Calculated properties

r2SCAN+rVV10 gives the band of the rock of CH2 bonded to C and Si (mixed with the Si-C stretch of CH2 bonded to C and Si; the lower in wavenumber of 2 such; one mode per cell) at the reacting site after the step O-H* + Si(nPr)Cl3 → O-Si(nPr)Cl2* + HCl on hydroxylated α-Al2O3(0001) surface with 15.3 bridging OH groups per nm² (1.4 nm² surface cell) (remark: the product may have lower forms) a weight of the assigned motion in the band of 32 %.
r2SCAN+rVV10 predicts that the band of the scissor of NH2 bonded to Si (mixed with the scissor of NH2 bonded to Hf; the lower in wavenumber of 2 such; one mode per cell) at the reacting site before the step N-HfCl(NH2)2* + NH3 → N-Hf(NH2)3* + HCl (earlier: HfCl4 binds at N-H and loses Cl as HCl, then NH3 replaces the grafted group's Cl with NH2, releasing HCl (twice)) on β-Si3N4(0001) covered with NH2 (6.0 nm⁻²) and NH (6.0 nm⁻²) (1.5 nm² surface cell) has a weight of the assigned motion in the band of 57 %.